Calculated properties

transition-state theory on r²SCAN+rVV10 gives the reaction [C2H3O2]* + WCl5 → Cl* + [C2H3O2]WCl4* at a full inhibitor layer of acetic acid (bound by AcOH + OH* → C2H3O2* + H2O; 5.4 per nm²) on a-Al₂O₃ (7.2 OH/nm²) (10 Pa gas pressure, 1.11 nm² cell) (remark: not checked against measurements; from a constrained structure, not a true saddle; one patch of a glass that a learned potential made; other bonds change too; the product can fall back, so it assumes a further step that takes 1 s; the reference layer relaxed to a lower form; the slab has a lower form; with estimated vibrations) a log10 of the net rate per site in s⁻¹, ignoring competing reactions (250 °C) of -12.0, a log10 of the net rate per site in s⁻¹, ignoring competing reactions (400 °C) of -12.2 and a log10 of the net rate per site in s⁻¹, ignoring competing reactions (550 °C) of -12.6.
RPBE on rescaled rev-vdW-DF2 geometries gives substitutional Cu at a site 2.2 Å below the Rh(111) surface (remark: the same calculation in rev-vdW-DF2 missed its lab check on pure metals) a substitution energy (Cu taken from solid Cu, Rh returned to solid Rh) of 0.25 eV and a segregation energy (from the like site 4.3 Å deep, negative if this site is favored) of -0.21 eV.
DFT-HSE06 gives the (Al(Si)–v(Si)) defect complex in elemental silicon-I (charge 0, spin 1/2, about C2h symmetry, nucleus: Si with 3 Si at 2.36 to 2.40 Å and 1 Al at 2.77 Å, with the most spin, mean of 2 alike) (remark: sensitive to the k-mesh; the isotropic part lacks core polarization) a principal ²⁹Si hyperfine value (smallest in size) of -144 MHz, a principal ²⁹Si hyperfine value (middle in size) of -145 MHz and a principal ²⁹Si hyperfine value (largest in size) of -207 MHz.
ωB97M-V//ωB97X-D3(BJ) gives F atom loss from gaseous SnOF₂ to form SnOF (remark: not checked against measurements) a bond dissociation energy at 0 K of 3.58 eV.
LAK on r²SCAN geometries gives a Ga atom (bonded to 4 O; 2.99 Å from the defect) at an O vacancy holding one H (charge +1; as H on metal; the missing O was bonded to 1 In, 2 Ga and 1 Zn; nearest metals Zn at 1.9 Å, In at 2.0 Å, Ga at 2.4 Å, Ga at 2.9 Å and Ga at 3.2 Å) in amorphous multicomponent oxide with In, Ga and Zn cations in a mole ratio of 1:2:1 (remark: such values missed their lab check; a learned potential made the glass; includes a lasting rearrangement of the glass) a quadrupole coupling C_Q of ⁷¹Ga of 13.0 MHz.
r²SCAN with HSE06 band edges gives Ruᵢ in ceria (ceric oxide) (remark: a lower state may be missing; an unsure finite-size correction; a charge may not be stable) a zero phonon line (hole capture at charge +3) of 2.01 eV, a relaxation energy (hole capture at charge +3) of 1.12 eV, a mean phonon energy (hole capture at charge +3) of 39 meV, a lower bound on the Huang Rhys factor (hole capture at charge +3) of 29.1, a classical barrier to nonradiative capture (hole capture at charge +3) of 0.17 eV and an emission width at 300 K (hole capture at charge +3) of 0.62 eV.
r²SCAN+rVV10//rev-vdW-DF2 gives splitting of chemisorbed SiH₂I into adsorbed SiHI and a hydrogen adatom on Si-terminated MoSi₂(112) with the tetragonal structure (remark: the same calculation in rev-vdW-DF2 missed its lab check) an activation barrier from the adsorbed reactant of 0.66 eV.
DFT-PBEsol gives the band of the C-H stretch of CH2 bonded to C and N (the higher in wavenumber of 2 such; one mode per cell) at the reacting site before the step O-H* + O-Hf(NEtMe)3* → (O)2Hf(NEtMe)2* + HNEtMe (earlier: Hf(NEtMe)4 binds at O-H and loses NEtMe as HNEtMe) on amorphous SiO₂ with a surface OH density of 4.1 nm⁻² (in-plane cell area of 1.5 nm²) (remark: such values missed their lab check in r2SCAN+rVV10; one small patch, and a learned potential made the glass) a harmonic wavenumber of 2911 cm-1.